Calculated properties

neutral La atom interacting with a neutral Bi atom in vacuum, lowest-lying state found, classical elastic scattering, repulsive part of the interaction, vs. relative kinetic energy / scalar-relativistic r2SCAN (remark: not checked against measurements) / momentum-transfer cross section at 100 eV 6.68 Å² / momentum-transfer cross section at 300 eV 4.21 Å² / momentum-transfer cross section at 1000 eV 2.39 Å² / momentum-transfer cross section at 3000 eV 1.33 Å²
an isolated pair of neutral Tc and Ag atoms, lowest electronic state found, classical scattering by the repulsive part of the potential, by centre-of-mass energy / scalar-relativistic Hartree-Fock (remark: not checked against measurements) / momentum-transfer cross section at 100 eV 4.98 Å² / momentum-transfer cross section at 300 eV 3.13 Å² / momentum-transfer cross section at 1000 eV 1.82 Å² / momentum-transfer cross section at 3000 eV 0.996 Å²
an isolated pair of neutral Cs and Pt atoms, lowest electronic state found, classical scattering by the repulsive part of the potential, by centre-of-mass energy / scalar-relativistic LDA (remark: not checked against measurements) / momentum-transfer cross section at 100 eV 5.65 Å² / momentum-transfer cross section at 300 eV 3.83 Å² / momentum-transfer cross section at 1000 eV 2.26 Å² / momentum-transfer cross section at 3000 eV 1.27 Å²
isolated neutral Cd–Cd diatomic system, lowest-lying state found, classical elastic scattering, repulsive part of the interaction, vs. relative kinetic energy / scalar-relativistic PBE0 (remark: not checked against measurements) / momentum-transfer cross section at 100 eV 5.46 Å² / momentum-transfer cross section at 300 eV 3.50 Å² / momentum-transfer cross section at 1000 eV 1.94 Å² / momentum-transfer cross section at 3000 eV 1.06 Å²
an isolated pair of neutral B atoms, lowest electronic state found, classical scattering by the repulsive part of the potential, by centre-of-mass energy / scalar-relativistic ωB97M-V (remark: not checked against measurements) / momentum-transfer cross section at 100 eV 0.961 Å² / momentum-transfer cross section at 300 eV 0.403 Å² / momentum-transfer cross section at 1000 eV 0.136 Å² / momentum-transfer cross section at 3000 eV 0.0385 Å²
neutral P atom interacting with a neutral Zn atom in vacuum, lowest-lying state found, classical elastic scattering, repulsive part of the interaction, vs. relative kinetic energy / scalar-relativistic PBE0 (remark: not checked against measurements) / momentum-transfer cross section at 100 eV 3.03 Å² / momentum-transfer cross section at 300 eV 1.79 Å² / momentum-transfer cross section at 1000 eV 0.931 Å² / momentum-transfer cross section at 3000 eV 0.435 Å²
neutral Zn atom interacting with a neutral Mo atom in vacuum, lowest-lying state found, classical elastic scattering, repulsive part of the interaction, vs. relative kinetic energy / scalar-relativistic PBE0 (remark: not checked against measurements) / momentum-transfer cross section at 100 eV 4.14 Å² / momentum-transfer cross section at 300 eV 2.55 Å² / momentum-transfer cross section at 1000 eV 1.41 Å² / momentum-transfer cross section at 3000 eV 0.762 Å²
neutral Si atom interacting with a neutral Ge atom in vacuum, lowest-lying state found, classical elastic scattering, repulsive part of the interaction, vs. relative kinetic energy / scalar-relativistic LDA (remark: not checked against measurements) / momentum-transfer cross section at 100 eV 3.08 Å² / momentum-transfer cross section at 300 eV 1.82 Å² / momentum-transfer cross section at 1000 eV 0.935 Å² / momentum-transfer cross section at 3000 eV 0.435 Å²